O at the coincidence interface of Ru(0001) with Ti(0001) (substituting for Ru 1.3 Å from the interface plane, towards the Ti, one solute atom per 1.01 nm², matched at 16:13 surface cells, rotated by 13.9°, Ti strained by 2.2% and 2.2%) was studied in DFT (r2SCAN) (remark: not checked against measurements; an idealized interface, with no sites tried inside the Ti; a lower structure may exist; the solute relaxes over 1 Å off that site), where its solute segregation energy, referenced to an interstitial site in bulk Ru (negative values favour segregation) equals -4.23 eV.
An O atom (bonded to 1 In and 2 Ga; 3.62 Å from the defect) at interstitial H (charge +1; as a hydroxyl; nearest metals Ga at 2.4 Å, Zn at 2.6 Å, Ga at 2.6 Å, Ga at 3.1 Å and Zn at 3.1 Å) in non-crystalline InGaZnO4 was studied in HSE06 on r2SCAN geometries (remark: such values missed their lab check; a learned potential made the glass), where its ¹⁷O C_Q equals 4.37 MHz.
Within r2SCAN+rVV10, Hf0.5Zr0.5O2:Gd (Pca2₁, 6.25% cation-site substitution, 1.56% of O sites vacant for charge balance) (in-plane cell vectors of the polar phase's (111) plane scaled by +1% biaxial strain, own orientation of lowest energy, one special quasi-random Hf15Zr15Gd2O63 cell) is found to have an effective CN of Gd of 6.4, an average bond length lav of Gd of 2.303 Å, an effective CN of Hf of 6.7, an average bond length lav of Hf of 2.137 Å, an effective CN of Zr of 6.5 and an average bond length lav of Zr of 2.147 Å.
Within HSE06-D3//r2SCAN+rVV10, XeF2 adsorbed on AlN(0001), with NH2 on three in four of the top Al atoms and NH3 on the rest (coverage 1.00 per nm², reacted: split into Xe (unbound), F (unbound) and F (on Al), 2 Xe-F bonds opened) (remark: not checked against measurements; the slab has an unscreened polarization field; other products may be lower) is found to have an energy change on reactive adsorption of the gas-phase molecule (negative if exothermic) of -4.56 eV.
Within RPBE//rev-vdW-DF2, surface decomposition of SiHF3* to SiHF2* + F* on the Si termination of TaSi2(10-12) (remark: a lower path, on which other bonds change too, may exist) is found to have an ETS − EIS, with the adsorbed reactant as initial state of 1.06 eV and a transition-state energy referenced to the vapour-phase reactant of 1.13 eV.
Within scalar-relativistic Hartree-Fock, the Be–Cd pair (neutral atoms, isolated) (lowest electronic state found, relative to the separated-atom limit) (remark: not checked against measurements) is found to have an E_int at R = 0.125 Å of 8807.4 eV, an E_int at R = 0.15 Å of 6401.5 eV, an E_int at R = 0.2 Å of 3799.7 eV, an E_int at R = 0.25 Å of 2436.9 eV, an E_int at R = 0.3 Å of 1611.8 eV and an E_int at R = 0.35 Å of 1100.4 eV.
Within ωB97M-V//ωB97X-D3(BJ), the gas-phase dissociative electron attachment e⁻ + MoOCl(OtBu) → MoO(OtBu)⁻ + Cl (remark: not checked against measurements) is found to have a thermochemical reaction threshold ΔE(0 K) of 3.31 eV.
Within HSE06//r2SCAN+rVV10, the Au monomer on monolayer WSe2 (remark: the same calculation in r2SCAN+rVV10 missed its lab check on barriers) is found to have a lowest hopping diffusion barrier of 0.007 eV.
GaAs (F-43m) at 6.25% Mg occupancy of the Ga site (1.4×10²¹ Mg atoms per cm³) (regularly spaced neutral dopants, constrained to the pristine r2SCAN cell, no SO coupling) was studied in HSE06 on r2SCAN geometries (remark: not checked against measurements), where its rms hole–defect scattering matrix element of the dopant multiplied by supercell volume Ω, for q = 0.78 Å⁻¹ at 0.29 eV from the valence band maximum equals 50 eV Å³.
Within DFT (r2SCAN), a tantalum substitutional on boron in zinc-blende BP (neutral defect with 2 unpaired electrons) is found to have an off-centre shift of tantalum relative to the lattice site of 0.00 Å.
Within HSE06-D3(BJ)//r2SCAN+rVV10 with a ωB97M-V cluster correction, the reaction CH3* + H* → CH4(g) (recombinative desorption) at the two atoms of the upper terrace's last dimer (Ge-CH3 and Ge-H) on otherwise H-passivated Si(001)-2×1 surface with rebonded SB steps (surface cell area 4.73 nm²) (remark: r2SCAN+rVV10 missed its lab check on barriers) is found to have an activation barrier of 2.70 eV and a reverse barrier height with respect to the products in their adsorbed state of 1.67 eV.
Within HSE06-D3(BJ)//r2SCAN+rVV10 with a ωB97M-V cluster correction, the etch step (*O)2SiF2 + HF(g) + H2O(g) → (*O)SiF3 + *OH + H2O(g) (HF breaking the Si-O back bond, with H2O as the proton's relay) on amorphous SiO2 with a surface F coverage of 4.1 nm⁻² (at the Si atom initially bonded to two F (1.56, 1.58 Å) and two O (1.60, 1.61 Å), 1.61 Å bond cleaved, 1.45 nm² surface cell) (remark: not checked against measurements; one patch of a glass that a learned potential made; one site of one small amorphous model; the surface is metastable, as it has a lower form) is found to have a pre-reaction coadsorption energy of the two molecules (negative values indicate binding) of -0.89 eV, a ΔE_rxn with reactants and products at infinite separation of -0.34 eV, an energy of the adsorbed products relative to the separated reactants of -0.89 eV and a desorption energy of the gas-phase product of 0.55 eV.
Within ωB97X-D3(BJ), the transition state of the gas-phase protolysis Rh(acac)(cod) + HCl → Rh(cod)Cl + Hacac (singlet path; Hacac: acetylacetone (enol), acac: acetylacetonate, cod: 1,5-cyclooctadiene) is found to have a d(Rh–O) of the breaking bond of 2.08 Å, a Mayer bond order of the scissile rhodium–oxygen bond of 0.51, a d(H–Cl) of the breaking bond of 1.56 Å, a Mayer bond order of the scissile hydrogen–chlorine bond of 0.53, a Rh···Cl separation in the nascent bond of 2.81 Å and a Mayer bond order of the developing rhodium–chlorine bond of 0.34.
A Zn atom (bonded to 5 O at 1.98 to 2.35 Å) in non-crystalline In-Zn oxide of metal composition In:Zn = 5:1 (pristine, quenched model 1) was studied in LAK on r2SCAN geometries (remark: such values missed their lab check; a learned potential made the glass), where its zinc-67 quadrupolar coupling C_Q equals -16.5 MHz.
the gas-phase ligand exchange IrF6 + SiH(CH3)3 → IrHF5 + SiF(CH3)3 was studied in r2SCAN-D4//ωB97X-D3(BJ) (remark: not checked against measurements; strong spin-orbit coupling is left out), where its ΔH of reaction at 298 K equals -149.8 kJ mol⁻¹.
Within LAK on r2SCAN geometries, an In atom (bonded to 5 O and 1 H; to 6 O without the defect; 2.20 Å from the defect) at an O vacancy holding one H (charge +1; as H on metal; the missing O was bonded to 3 In; nearest metals In at 2.0 Å, In at 2.0 Å, In at 2.2 Å, Ga at 3.5 Å and Zn at 3.7 Å) in amorphous multicomponent oxide with In, Ga and Zn cations in a mole ratio of 3:1:2 (remark: such values missed their lab check, which had only other elements; a learned potential made the glass) is found to have a ¹¹⁵In quadrupolar coupling constant C_Q of -219 MHz.